Simulation summary

* gaseous [(InI3)2]⁻, doublet, anion of: indium triiodide dimer: ωB97X-D3(BJ) algebraically smallest Hirshfeld charge of an individual indium atom 0.19 e, highest Hirshfeld charge on any In atom 0.30 e, algebraically smallest Hirshfeld charge of an individual iodine atom -0.35 e, highest Hirshfeld charge on any I atom -0.12 e, lowest Hirshfeld spin population (N_α − N_β) on one In atom 0.01, highest Hirshfeld atomic spin density on any In atom 0.49